Simulation summary

transition-state theory on optB88-vdW//r²SCAN+rVV10 gives the reaction O-H* + HfCp(NMe2)3 → O-Hf(C5H5)(NMe2)2* + HNMe2 (HfCp(NMe2)3 = (cyclopentadienyl)tris(dimethylamido)hafnium) at a full inhibitor layer of acetic acid (bound by AcOH + OH* → C2H3O2* + H2O; 6.7 per nm²), less one molecule per cell, on amorphous HfO2 with 6.7 OH/nm² (1.19 nm² cell, gas at 10 Pa) (remark: not checked against measurements; a surface atom is drawn up, over an unknown barrier; from a constrained structure, not a true saddle; one patch of a glass that a learned potential made; other bonds change too; the inhibitors move aside, over an unknown barrier; the top may be a constrained point on the way into the layer; with estimated vibrations) a log10 of the reverse rate constant in s⁻¹ (250 °C) of -4.5.
optB88-vdW//r²SCAN+rVV10 predicts that the reaction [C6H6O3P]* + Ru(tmm)(CO)3 → [C6H6O3P]Ru(tmm)(CO)2* + CO (Ru(tmm)(CO)3 = tricarbonyl(trimethylenemethane)ruthenium) at a full inhibitor layer of phenylphosphonic acid (bound by PhPO3H2 + OH* → PC6H6O3* + H2O; 3.4 per nm²), less one molecule per cell, on amorphous SiO2 with 4.1 OH/nm² (1.45 nm² cell) (remark: not checked against measurements; an unconfirmed saddle; one patch of a glass that a learned potential made; the slab has a lower form) has a transition-state energy (relative to the separated reactants) of 0.60 eV and an activation barrier (from the adsorbed state) of 1.64 eV.
transition-state theory on rev-vdW-DF2//r²SCAN+rVV10 gives the reaction MoO2(acac)2 → C10H13MoO6* + H* (by C-H scission, on the surface's metal atoms; MoO2(acac)2 = bis(acetylacetonato)dioxomolybdenum) at a full inhibitor layer of aniline (bound by aniline → C6H6N* + ½ H2; 4.5 per nm²) on clean TiN(100) (1.78 nm² cell, gas at 10 Pa) (remark: not checked against measurements; from a constrained structure, not a true saddle; its electronic state is in doubt; the final products' energy is unknown; with estimated vibrations) a log10 of the net rate per site in s⁻¹, ignoring competing reactions (150 °C) of -41.5, a log10 of the net rate per site in s⁻¹, ignoring competing reactions (250 °C) of -34.7 and a log10 of the net rate per site in s⁻¹, ignoring competing reactions (350 °C) of -30.0.
transition-state theory on r²SCAN+rVV10 gives the reaction HfCp(NMe2)3 → Hf(C5H5)(NMe2)2* + NMe2* (HfCp(NMe2)3 = (cyclopentadienyl)tris(dimethylamido)hafnium) at a full inhibitor layer of (dimethylamino)trimethylsilane (bound by SiMe3(NMe2) → SiC5H14N* + ½ H2; 1.9 per nm²) on clean (0001) surface of ruthenium (1.57 nm² cell, gas at 10 Pa) (remark: not checked against measurements; from a constrained structure, not a true saddle; the inhibitors move aside, over an unknown barrier; with estimated vibrations) a log10 of the rate constant of the reaction from the adsorbed state in s⁻¹ (250 °C) of -11.8.